Simulation summary

Calculations on the gas-phase ion-pair formation e⁻ + SnMe3(SMe) → SnMe3⁺ + SMe⁻ + e⁻ with r2SCAN-D4//ωB97X-D3(BJ) (remark: not checked against measurements) yield a 0 K thermochemical threshold energy of 7.64 eV.